First-principles data

We ran HSE06@PBE on antifluorite lithium oxide (ε_biax = -1.6% in the (111) plane) and found that its calculated smallest direct gap is 7.248 eV.